Computed values

We ran PBEsol on the (110) surface plane of AuO (gold oxide) in P21/c (thickness t = 14.0 Å) and found that its surface energy γ is 1.04 J/m^2.